DFT results

Task: estimate the r²SCAN result for Y₄RuBi (C2/c).
Answer: average atomic basin volume of yttrium from Bader analysis 22.5 Å3, average atomic basin volume of ruthenium from Bader analysis 34.4 Å3 and average atomic basin volume of bismuth from Bader analysis 47.9 Å3

Q: What does r2SCAN+U give for NiFe₂V₃(PO₄)₆ (P1)?
A: The d_NN(P–O) is 1.48 Å, the d_NN(V–O) is 1.84 Å, the d_NN(Ni–O) is 1.96 Å and the d_NN(Fe–O) is 2.08 Å.